| formula | space group | functional | remark | hole eff. mass (directional harmonic avg.) [m₀] |
|---|---|---|---|---|
| As4Se2S3 | C2/c | r²SCAN+D3(BJ) | doubtful | 0.656 |